{"formula": "copper (Cu)", "case": "under uniaxial strain of +3% in the [111] direction", "xc": "PW91", "density of states at the Fermi level [states/eV per atom]": 0.296, "⟨vF⟩ [10⁵ m/s]": 11.21, "E(ε) − E(0) [meV atom⁻¹]": 6.093, "axial stress under uniaxial loading (tensile positive) [GPa]": 5.718}
{"formula": "Co1 Fe2 Ni1", "sg": "No. 123", "case": "under uniaxial strain of -1.5% in the [100] direction", "xc": "LDA", "density of states at the Fermi level [states/eV per atom]": 1.307, "⟨vF⟩ [10⁵ m/s]": 2.696, "spin polarization near EF [%]": -12.57, "maximum local spin moment [Bohr magnetons]": 2.382}
{"formula": "γ′-Fe₃NiN", "case": "at a pressure of 1.5 GPa", "xc": "GGA-PBEsol", "density of states at the Fermi level [states/eV per atom]": 1.276, "spin polarization near EF [%]": -28.32, "maximum local spin moment [Bohr magnetons]": 2.193}
{"formula": "germanium antimonide (GeSb)", "sg": "No. 225", "xc": "r²SCAN", "density of states at the Fermi level [states/eV per atom]": 0.473, "⟨vF⟩ [10⁵ m/s]": 14.71}
{"formula": "C1 Ge3 Si4", "sg": "No. 215", "case": "under uniaxial strain of -1.5% in the [111] direction", "xc": "LDA", "density of states at the Fermi level [states/eV per atom]": 0.062}
{"formula": "ErVC2", "sg": "R-3m", "xc": "PBE+U", "density of states at the Fermi level [states/eV per atom]": 0.231, "⟨vF⟩ [10⁵ m/s]": 4.571, "spin polarization near EF [%]": -2.26, "maximum local spin moment [Bohr magnetons]": 2.979}
{"formula": "ScGe2InTe5", "sg": "P3m1", "case": "+1% biaxial strain in the (0001) plane, other dimensions held", "xc": "GGA-PBE", "density of states at the Fermi level [states/eV per atom]": 0.098}
{"formula": "C4 Ca1 Zr1", "sg": "No. 2", "case": "(001) biaxial strain, ε = +3.6%", "xc": "GGA-PBE", "density of states at the Fermi level [states/eV per atom]": 0.282, "E(ε) − E(0) [meV atom⁻¹]": 13.21, "average in-plane stress (tensile positive) [GPa]": 4.373}